{"compound": "Nb5Mo5Si6", "space_group": "Cm", "method": "r2SCAN", "average formation energy E_f for a vacancy set [eV]": 2.07}